## CoGa2 (Fddd)
r2SCAN+rVV10 results
net moment: 0.3 μB per atom